With HSE06+BSE, we obtain for RbKMgH$_4$ (#107) (pressurized to 15 GPa) a binding energy of the lowest direct exciton of 0.474 eV and a refractive index at 589 nm with excitons of 2.048. Calculations on Cs$_2$AuI (#166) with WC yield a mean electron effective mass of 0.42 m_e. Calculations on BeMgSe$_2$ (#122) with PET-OMAD-S (machine-learned potential) yield a shear modulus (Hill average) of 26.31 GPa, a Young's modulus (Hill average) of 68.68 GPa, an elastic constant C11 of 89.24 GPa, an elastic constant C12 of 46.95 GPa, an elastic constant C13 of 47.40 GPa and an elastic constant C33 of 70.70 GPa. With GAM, we obtain for ZrV$_3$B$_4$ (#25) (remark: doubtful: it includes the strain energy of another functional's geometry) a formation energy of -0.84 eV/atom. With HSE06 hybrid DFT, we obtain for LiMgLaPd$_2$ (#119) (-0.8% [100] uniaxial strain) (remark: without LO-TO splitting) a highest zone-center phonon frequency of 373 cm-1. With r2SCAN meta-GGA, we obtain for zinc-blende germanium carbide a Poisson's ratio (Hill average) of 0.168, a longitudinal speed of sound in a polycrystal of 8.294 km/s, a transverse speed of sound in a polycrystal of 5.238 km/s and an elastic Debye temperature of 750.8 K. With HSE06 hybrid DFT, we obtain for CaPdZnGe (#160) (remark: doubtful: it includes the strain energy of another functional's geometry) a formation energy of -0.58 eV/atom. With PET-OMat-S (machine-learned potential), we obtain for TiRhCu2Al8 (P422) a formation energy of -0.22 eV/atom. Calculations on BaCu$_2$Se$_2$ (#139) with GGA-PBEsol (remark: without LO-TO splitting) yield a highest zone-center phonon frequency of 184 cm-1. Calculations on Sc2ZnIn (P4/mmm) with SevenNet-l3i5 (machine-learned potential) yield a volume of 20.8 Å³/atom. With PET-MAD-S 1.6 (machine-learned potential), we obtain for Na$_4$BaAs$_2$ (#166) a bulk modulus of 27 GPa. With r²SCAN+rVV10, we obtain for IrRh (#59) a volume of 13.8 Å³/atom. With MACE-MPA-0 (machine-learned potential), we obtain for CaCd$_4$Zn$_2$ (#139) a formation energy of -0.13 eV/atom. Calculations on Cs$_2$KCo$_3$Se$_6$ (#12) (+2.4% isotropic strain within the (100) plane) with GW (G₀W₀@PBEsol) yield a theoretical band gap of 0.88 eV. With HSE06 hybrid DFT, we obtain for MnSnF$_6$ (#2) (keeping the CuSnF$_6$ lattice) (remark: without LO-TO splitting) a highest zone-center phonon frequency of 622 cm-1. Calculations on SnHf2SiO8 (Cmmm) with GGA-PBEsol yield a mean electron effective mass of 0.39 m_e.